* BaLaTaVO6 [P1]: DFT-r2SCAN density 7.61 g/cc, energy above the convex hull of competing phases 27 meV per atom, cohesive energy per atom 6.80 eV per atom